Task: estimate the DFT-r2SCAN result for the (102) surface of LaZnPO [P4/nmm].
Answer: ionization potential 3.9 eV

Task: estimate the ensemble Monte Carlo (on r2SCAN's valleys corrected by HSE06) result for Ga2Mg3Se6 [C2] (bands: hse06, direction: fastest, kelvin: 300, field: 100, length: 50).
Answer: maximum drift velocity of electrons 1.52 10⁷ cm/s, field at which electrons reach 90% of their maximum velocity 49 kV/cm, field at the electrons' peak velocity 68 kV/cm, fall of the electrons' velocity between the field of its maximum and twice that field 24 %, drift velocity of electrons at 100 kV/cm 1.35 10⁷ cm/s and mean energy of electrons at 100 kV/cm 0.359 eV